At the HSE06 on r²SCAN geometries level, an In atom (bonded to 5 O; 3.81 Å from the defect) at interstitial H (charge +1; as a hydroxyl; nearest metals Zn at 2.4 Å, Ga at 2.4 Å, Ga at 2.5 Å, Ga at 2.5 Å and Zn at 2.6 Å) in amorphous In-Ga-Zn-O (In:Ga:Zn = 1:3:6) (remark: such values missed their lab check, which had only other elements; a learned potential made the glass; includes a lasting rearrangement of the glass) shows a C_Q(¹¹⁵In) of 175 MHz.
According to r2SCAN, an In atom (neighbours O at 2.13, 2.15, 2.17 and 2.24 Å; H at 1.77 Å; nearest metal In at 3.08 Å; 1.77 Å from the defect) at interstitial H (charge -1; as H on metal; nearest metals In at 1.8 Å, In at 2.5 Å, In at 2.9 Å, Zn at 3.3 Å and Zn at 3.5 Å) in amorphous In-Ga-Zn-O (In:Ga:Zn = 4:1:1) (remark: such values missed their lab check, which had only other elements; a learned potential made the glass; usually not the lowest form at this charge; includes a lasting rearrangement of the glass) has a C_Q(¹¹⁵In) of -298 MHz and an electric-field-gradient (EFG) asymmetry η of 0.89.
According to LAK on r²SCAN geometries, an In atom (with a share of the trapped electrons; neighbours O at 2.14, 2.18 and 2.20 Å; nearest metal In at 2.84 Å; 4.04 Å from the defect) at interstitial H (charge -1; as a hydroxyl; nearest metals Zn at 2.5 Å, Zn at 2.6 Å, Zn at 2.6 Å, In at 2.9 Å and In at 2.9 Å) in amorphous In-Ga-Zn-O (In:Ga:Zn = 5:1:3) (remark: such values missed their lab check, which had only other elements; a learned potential made the glass; metals trap two of the electrons, and in HSE06 such forms are almost never as stable as charge +1; includes a lasting rearrangement of the glass) has a C_Q(¹¹⁵In) of 320 MHz and an electric-field-gradient (EFG) asymmetry η of 0.61.
According to r²SCAN with semicore states, an In atom (bonded to 6 O at 2.13 to 2.49 Å) in amorphous In-Ga-Zn-O (In:Ga:Zn = 3:1:2) (melt-quench model no. 3, without defects) (remark: such values missed their lab check, which had only other elements; a learned potential made the glass) has a C_Q(¹¹⁵In) of 220 MHz.
According to r2SCAN, an In atom (bonded to 5 O; to 6 O without the defect; 3.29 Å from the defect) at interstitial H (charge -1; as a hydroxyl; nearest metals Ga at 2.4 Å, Zn at 2.4 Å, Ga at 2.6 Å, In at 2.8 Å and Zn at 2.9 Å) in amorphous In-Ga-Zn-O (In:Ga:Zn = 2:2:1) (remark: such values missed their lab check, which had only other elements; a learned potential made the glass; it may ionize in a larger cell; metals trap two of the electrons, and in HSE06 such forms are almost never as stable as charge +1) has a C_Q(¹¹⁵In) of 275 MHz and an electric-field-gradient (EFG) asymmetry η of 0.52.
At the r2SCAN level, an In atom (neighbours O at 2.06, 2.09, 2.12, 2.15 and 2.39 Å; nearest metal In at 3.29 Å; 2.2 Å from the defect) at an O vacancy (charge +2; the missing O was bonded to 2 In and 1 Ga; nearest metals In at 2.2 Å, In at 2.2 Å, Ga at 2.3 Å, Ga at 3.5 Å and Ga at 3.5 Å) in amorphous indium-gallium oxide (1:1 In:Ga) (remark: such values missed their lab check, which had only other elements; a learned potential made the glass) shows a C_Q(¹¹⁵In) of -191 MHz and an electric-field-gradient (EFG) asymmetry η of 0.58.
According to LAK on r²SCAN geometries, an In atom (bonded to 5 O; 3.99 Å from the defect) at interstitial H (charge -1; as a hydroxyl; nearest metals Zn at 2.7 Å, In at 2.8 Å, Ga at 2.8 Å, In at 3.0 Å and Zn at 3.1 Å) in amorphous InGaZnO4 with a low mass density of 5.24 g cm⁻³ (remark: such values missed their lab check, which had only other elements; a learned potential made the glass; metals trap two of the electrons, and in HSE06 such forms are almost never as stable as charge +1; includes a lasting rearrangement of the glass; the sign means little, as η is near 1) has a C_Q(¹¹⁵In) of -184 MHz.
According to HSE06 on r²SCAN geometries, an In atom (bonded to 5 O and 1 H; to 6 O without the defect; 1.81 Å from the defect) at interstitial H (charge -1; as H on metal; nearest metals Zn at 1.7 Å, In at 1.8 Å, Ga at 2.8 Å, In at 3.2 Å and Zn at 3.2 Å) in amorphous In-Ga-Zn-O (In:Ga:Zn = 1:3:2) (remark: such values missed their lab check, which had only other elements; a learned potential made the glass; the structure isn't a minimum in HSE06; usually not the lowest form at this charge) has a C_Q(¹¹⁵In) of 310 MHz.
At the r²SCAN with semicore states level, an In atom (bonded to 5 O at 2.07 to 2.27 Å) in amorphous In-Ga-Zn-O (In:Ga:Zn = 4:2:3) (melt-quench model no. 4, without defects) (remark: such values missed their lab check, which had only other elements; a learned potential made the glass) shows a C_Q(¹¹⁵In) of 228 MHz.
At the LAK on r²SCAN geometries level, an In atom (bonded to 6 O at 2.04 to 2.49 Å) in amorphous indium-zinc oxide (5:1 In:Zn) (melt-quench model no. 1, without defects) (remark: such values missed their lab check, which had only other elements; a learned potential made the glass) shows a C_Q(¹¹⁵In) of 239 MHz.
At the r2SCAN level, an In atom (bonded to 5 O; to 6 O without the defect; 2.22 Å from the defect) at an O vacancy (charge +2; the missing O was bonded to 1 In, 1 Ga and 1 Zn; nearest metals In at 2.2 Å, Zn at 2.3 Å, Ga at 2.8 Å, Zn at 3.1 Å and Zn at 3.4 Å) in amorphous In-Ga-Zn oxide (In:Ga:Zn = 1:1:4) (remark: such values missed their lab check, which had only other elements; a learned potential made the glass) shows a C_Q(¹¹⁵In) of 309 MHz and an electric-field-gradient (EFG) asymmetry η of 0.29.
At the LAK on r²SCAN geometries level, an In atom (bonded to 5 O at 2.02 to 2.47 Å) in amorphous In2O3 (defect-free, quenched sample 2) (remark: such values missed their lab check, which had only other elements; a learned potential made the glass) shows a C_Q(¹¹⁵In) of -386 MHz.
At the HSE06 on r²SCAN geometries level, an In atom (bonded to 5 O; 3.72 Å from the defect) at an O vacancy (charge 0; the missing O was bonded to 2 In and 1 Ga; nearest metals Ga at 1.6 Å, In at 1.9 Å, In at 2.6 Å, Zn at 2.7 Å and Zn at 2.9 Å) in amorphous In-Ga-Zn-O (In:Ga:Zn = 2:1:1) (remark: such values missed their lab check, which had only other elements; a learned potential made the glass) shows a C_Q(¹¹⁵In) of -279 MHz.
At the LAK on r²SCAN geometries level, an In atom (bonded to 5 O; 3.60 Å from the defect) at an O vacancy (charge +2; the missing O was bonded to 2 In and 1 Zn; nearest metals Zn at 2.1 Å, In at 2.4 Å, In at 2.4 Å, Zn at 3.0 Å and In at 3.3 Å) in amorphous In-Ga-Zn-O (In:Ga:Zn = 5:1:6) (remark: such values missed their lab check, which had only other elements; a learned potential made the glass; includes a lasting rearrangement of the glass) shows a C_Q(¹¹⁵In) of 168 MHz.
According to r2SCAN, an In atom (bonded to 4 O and 1 H; to 5 O without the defect; 2.25 Å from the defect) at interstitial H (charge -1; as H on metal; nearest metals Zn at 1.6 Å, In at 2.3 Å, In at 2.5 Å, Zn at 2.8 Å and In at 3.1 Å) in amorphous indium-zinc oxide (1:2 In:Zn) (remark: such values missed their lab check, which had only other elements; a learned potential made the glass; the structure isn't a minimum in HSE06; usually not the lowest form at this charge; includes a lasting rearrangement of the glass; the sign means little, as η is near 1) has a C_Q(¹¹⁵In) of -257 MHz and an electric-field-gradient (EFG) asymmetry η of 0.94.
According to HSE06 on r²SCAN geometries, an In atom (bonded to 5 O; to 6 O without the defect; 3.58 Å from the defect) at an O vacancy (charge +2; the missing O was bonded to 2 In and 1 Ga; nearest metals In at 2.4 Å, In at 2.5 Å, Ga at 3.0 Å, In at 3.2 Å and Ga at 3.4 Å) in amorphous In-Ga oxide (In:Ga = 3:1) (remark: such values missed their lab check, which had only other elements; a learned potential made the glass) has a C_Q(¹¹⁵In) of 231 MHz.
According to HSE06 on r²SCAN geometries, an In atom (bonded to 4 O; to 5 O without the defect; 2.25 Å from the defect) at an O vacancy (charge 0; the missing O was bonded to 3 In; nearest metals In at 1.4 Å, In at 2.1 Å, In at 2.2 Å, In at 3.2 Å and In at 3.6 Å) in amorphous In-Ga-Zn-O (In:Ga:Zn = 10:1:1) (remark: such values missed their lab check, which had only other elements; a learned potential made the glass) has a C_Q(¹¹⁵In) of -297 MHz.
According to HSE06 on r²SCAN geometries, an In atom (bonded to 6 O at 2.09 to 2.25 Å) in amorphous indium-zinc oxide (1:5 In:Zn) (melt-quench model no. 1, without defects) (remark: such values missed their lab check, which had only other elements; a learned potential made the glass) has a C_Q(¹¹⁵In) of -87 MHz.
At the LAK on r²SCAN geometries level, an In atom (bonded to 6 O; 3.06 Å from the defect) at interstitial H (charge -1; as H on metal; nearest metals Ga at 1.7 Å, In at 2.3 Å, Ga at 2.5 Å, In at 2.8 Å and In at 3.1 Å) in amorphous In-Ga oxide (In:Ga = 1:5) (remark: such values missed their lab check, which had only other elements; a learned potential made the glass; usually not the lowest form at this charge) shows a C_Q(¹¹⁵In) of -156 MHz.
At the LAK on r²SCAN geometries level, an In atom (bonded to 5 O; 3.52 Å from the defect) at interstitial H (charge -1; as a hydroxyl; nearest metals Ga at 2.5 Å, Ga at 2.6 Å, Zn at 2.6 Å, In at 2.8 Å and Ga at 2.8 Å) in amorphous In-Ga-Zn-O (In:Ga:Zn = 1:2:1) (remark: such values missed their lab check, which had only other elements; a learned potential made the glass; it may ionize in a larger cell; metals trap two of the electrons, and in HSE06 such forms are almost never as stable as charge +1) shows a C_Q(¹¹⁵In) of 267 MHz.
According to r2SCAN, an In atom (bonded to 5 O; 3.98 Å from the defect) at interstitial H (charge +1; as a hydroxyl; nearest metals Zn at 2.2 Å, Zn at 2.3 Å, In at 2.4 Å, Zn at 2.8 Å and In at 2.9 Å) in amorphous indium-zinc oxide (1:1 In:Zn) (remark: such values missed their lab check, which had only other elements; a learned potential made the glass) has a C_Q(¹¹⁵In) of -299 MHz and an electric-field-gradient (EFG) asymmetry η of 0.30.
At the LAK on r²SCAN geometries level, an In atom (bonded to 6 O at 2.09 to 2.50 Å) in amorphous In-Ga-Zn-O (In:Ga:Zn = 3:1:1) (melt-quench model no. 4, without defects) (remark: such values missed their lab check, which had only other elements; a learned potential made the glass; the sign means little, as η is near 1) shows a C_Q(¹¹⁵In) of 186 MHz.
At the r2SCAN level, an In atom (bonded to 5 O at 2.02 to 2.24 Å) in amorphous In-Ga-Zn oxide (In:Ga:Zn = 1:4:1) (defect-free, quenched sample 1) (remark: such values missed their lab check, which had only other elements; a learned potential made the glass) shows a C_Q(¹¹⁵In) of 144 MHz and an electric-field-gradient (EFG) asymmetry η of 0.81.
According to LAK on r²SCAN geometries, an In atom (bonded to 5 O; 3.39 Å from the defect) at an O vacancy (charge +2; the missing O was bonded to 2 In, 1 Ga and 1 Zn; nearest metals Ga at 2.1 Å, Zn at 2.4 Å, In at 2.4 Å, In at 2.6 Å and Ga at 3.2 Å) in amorphous In-Ga-Zn-O (In:Ga:Zn = 2:1:2) (remark: such values missed their lab check, which had only other elements; a learned potential made the glass) has a C_Q(¹¹⁵In) of 168 MHz.